First-principles data

1. gaseous SiEt(OMe)2, name: ethyldimethoxosilicon: binary-encounter-Bethe (BEB) theory on Hartree-Fock orbitals with an ωB97M-V threshold (remark: not checked against measurements) maximum total electron-impact ionization cross section 16.8 Å², electron impact energy at maximum σ_ion 78 eV
2. interstitial zinc impurity in amorphous hydrogenated silicon-rich nitride (SiN:H, 13% H), mean over cells' lowest sites: DFT (r2SCAN) (remark: not checked against measurements; the glass is a bond-switching model) E(2+/0) - E_VBM 0.37 eV